{"compound": "Mg4N4Ti", "space_group": "P-1", "system": "(10-1) surface plane", "method": "r²SCAN", "semilocal ionisation potential IP = E_vac − EV [eV]": 4.33, "electron affinity Eea calculated with a semilocal XC functional [eV]": 2.11}